Calculated properties

Calculations on tetragonal Mn<sub>3</sub>GaH (P4mm) with r²SCAN yield a spin polarisation of the current of 0.0 %, a lowest plasma frequency of any direction of 1.78 eV, a highest plasma frequency of any direction of 2.44 eV, a resistivity times mean free path of 24.4 10⁻¹⁶ Ω m², a resistivity times mean free path, along the best axis of 21.4 10⁻¹⁶ Ω m² and a resistivity times mean free path, along the worst axis of 33.7 10⁻¹⁶ Ω m².

With r²SCAN, we obtain for LiCoAs (P4/nmm) a spin polarisation of the current of 0.0 %, a lowest plasma frequency of any direction of 2.07 eV, a highest plasma frequency of any direction of 3.57 eV, a resistivity times mean free path of 17.1 10⁻¹⁶ Ω m², a resistivity times mean free path, along the best axis of 13.2 10⁻¹⁶ Ω m² and a resistivity times mean free path, along the worst axis of 42.2 10⁻¹⁶ Ω m².

Calculations on gamma′-Ni3Al (Pm-3m) with r²SCAN yield a spin polarisation of the current of 4 %, a lowest plasma frequency of any direction of 4.49 eV, a highest plasma frequency of any direction of 4.49 eV, a resistivity times mean free path of 11.6 10⁻¹⁶ Ω m², a resistivity times mean free path, along the best axis of 11.6 10⁻¹⁶ Ω m² and a resistivity times mean free path, along the worst axis of 11.6 10⁻¹⁶ Ω m².

With r²SCAN, we obtain for hexagonal ThFe<sub>3</sub>Ni<sub>2</sub> (P6/mmm) a spin polarisation of the current of 23 %, a lowest plasma frequency of any direction of 3.53 eV, a highest plasma frequency of any direction of 4.07 eV, a resistivity times mean free path of 12.9 10⁻¹⁶ Ω m², a resistivity times mean free path, along the best axis of 12.3 10⁻¹⁶ Ω m² and a resistivity times mean free path, along the worst axis of 14.4 10⁻¹⁶ Ω m².

With r²SCAN, we obtain for Mn2RhH (I-4m2) a spin polarisation of the current of 0.0 %, a lowest plasma frequency of any direction of 1.40 eV, a highest plasma frequency of any direction of 3.01 eV, a resistivity times mean free path of 26.1 10⁻¹⁶ Ω m², a resistivity times mean free path, along the best axis of 19.6 10⁻¹⁶ Ω m² and a resistivity times mean free path, along the worst axis of 77.2 10⁻¹⁶ Ω m².

With r²SCAN, we obtain for orthorhombic VMnGe (Pnma) a spin polarisation of the current of -66 %, a lowest plasma frequency of any direction of 1.49 eV, a highest plasma frequency of any direction of 1.69 eV, a resistivity times mean free path of 42.6 10⁻¹⁶ Ω m², a resistivity times mean free path, along the best axis of 39.6 10⁻¹⁶ Ω m² and a resistivity times mean free path, along the worst axis of 49.5 10⁻¹⁶ Ω m².

Calculations on hexagonal Fe<sub>2</sub>N (P6<sub>3</sub>/mmc) with r²SCAN yield a spin polarisation of the current of 0.0 %, a lowest plasma frequency of any direction of 1.82 eV, a highest plasma frequency of any direction of 1.82 eV, a resistivity times mean free path of 42.3 10⁻¹⁶ Ω m², a resistivity times mean free path, along the best axis of 39.5 10⁻¹⁶ Ω m² and a resistivity times mean free path, along the worst axis of 49.4 10⁻¹⁶ Ω m².

With r²SCAN, we obtain for ThFe5 (P6/mmm) a spin polarisation of the current of 10 %, a lowest plasma frequency of any direction of 4.03 eV, a highest plasma frequency of any direction of 4.10 eV, a resistivity times mean free path of 12.5 10⁻¹⁶ Ω m², a resistivity times mean free path, along the best axis of 11.8 10⁻¹⁶ Ω m² and a resistivity times mean free path, along the worst axis of 14.2 10⁻¹⁶ Ω m².